DFT results

## CrHfAs2 (chromium hafnium arsenide) (P-3m1)
r2SCAN+rVV10 results
density of states within about 0.4 eV of the Fermi energy: 0.415 states/eV per atom
maximum spin magnetic moment on a single atom: 3.161 μ_B

## ordered TiAgCuAl0.75Ga0.25 (P-43m)
DFT (r2SCAN) results
density of states within about 0.4 eV of the Fermi energy: 0.506 states/eV per atom
mixing energy relative to TiAgCuAl and TiAgCuGa in the F-43m structure: -0.131 meV per atom

## ordered Cd0.4Hg0.6S0.4Te0.6 (R3m)
DFT (PBEsol) results
theoretical Eg: 0.00 eV

## (0001)-oriented Ni3Ti-type TiPt3 surface, 15.7 Å film
vdW-DF3-opt1 results
density of states within about 0.2 eV of the Fermi energy: 0.499 states/eV per atom

## Hg2NbF6 (mercury niobium fluoride) (P-31m), (10-10) surface, 8.7 Å film
DFT (PBEsol) results
γ_surf: 0.20 J m⁻²

## CsK2Br3 (cesium potassium bromide) (Immm)
r2SCAN+D4 results
ΔEf: -2.11 eV/atom

## Cd2HgTe3 (cadmium mercury telluride) (P-4m2), neutral V_{Cd} (site 2 of 3), 24-atom cell
optB88-vdW results
remark: doubtful
total spin moment per cell: 0.293 μ_B
maximum spin magnetic moment on a single atom: 0.057 μ_B

## Tl4ZrTe4 (thallium zirconium telluride) (C2/m)
hybrid DFT (HSE06) results
ΔEf: -0.59 eV/atom

## Fe-Co compound FeCo4 (I4/m), (110) surface, 13.2 Å film
DFT (PBEsol) results
magnetization M: 1.93 μB per atom

## IrZn8 (I4/mmm), (100) surface, 4.1 Å film
hybrid DFT (HSE06) results
work function: 3.90 eV

## alpha-PbO2 (Pbcn), S_{O}, 1 in 16
hybrid DFT (HSE06) results
theoretical E_gap (HOMO-LUMO): 0.163 eV

## Nb6FeAs2 (niobium iron arsenide) (P-62m), (10-10) surface, 6.1 Å film
hybrid DFT (HSE06) results
density of states within about 0.2 eV of the Fermi energy: 0.616 states/eV per atom